First-principles data

With r2SCAN, we obtain for Ir7Al (Fm-3m) a density of 20.19 g/cm³, an energy above competing phases of 11 meV/atom, a cohesive energy of 6.93 eV/atom and a states at Fermi level of 0.64 per eV per atom.